HSE06 run on In4RhIr3 in I4/mmm, No. 139, (100) face, thickness t = 6.9 Å finished: WF = 4.72 eV
HSE06 run on Sn2ZnLu in P4/nmm, No. 129, (100) face, thickness t = 8.5 Å finished: DOS near EF (about ±0.2 eV) = 0.386 states/eV per atom
rVV10 run on BaPd2P4 in I4/mmm, (100) surface, 3.4 Å film finished: calculated E_gap = 0.00 eV
r2SCAN+D3(BJ) run on Ti3Te2 in I4/mmm, No. 139 finished: formation energy per atom = -0.64 eV/atom
rMS-RPBEl run on Ba2Bi2O2Te3 in C2/m, neutral Ba vacancy, 27-atom cell, from the pure elements (remark: doubtful: it includes the strain energy of another functional's geometry) finished: E_f = 6.30 eV
HSE12s run on PbCa2SrTe4 in P2/m, No. 10, point defect H_i^{0}, 32-atom simulation cell finished: calculated electronic gap between occupied and empty levels = 0.975 eV, net spin magnetic moment per cell = 1 Bohr magnetons, maximum atom-resolved spin moment = 0.260 Bohr magnetons
HSE06 run on Pd2ZrO6 in P-31m, No. 162, (11-20) face, thickness t = 7.6 Å finished: mean NN distance = 1.946 Å, slab thickness d between the centres of the outermost atoms = 6.670 Å, separation of the closest pair of atoms = 1.901 Å
LDA run on PtIrSc2 in P4/mmm, No. 123, (110) face, thickness t = 6.8 Å (remark: doubtful: it includes the strain energy of another functional's geometry) finished: surface formation energy = 1.90 J/m^2
PBEsol run on CoFe2 in Fmmm, No. 69 (remark: doubtful) finished: DOS near EF (about ±0.2 eV) = 0.789 states/eV per atom
MVS run on Al5Ag3 in P4/mmm, No. 123 finished: DOS near EF (about ±0.2 eV) = 0.337 states/eV per atom
PBEsol run on TlFe2S2 in I4/mmm, No. 139, (100) face, thickness t = 5.4 Å (remark: doubtful) finished: mean NN distance = 2.370 Å, slab thickness d between the centres of the outermost atoms = 5.117 Å, separation of the closest pair of atoms = 2.087 Å
r2SCAN+D3(BJ)-ATM run on copper(II) tantalate in Imm2, No. 44, (100) face, thickness t = 5.7 Å finished: magnetic moment = 0.11 Bohr magnetons per atom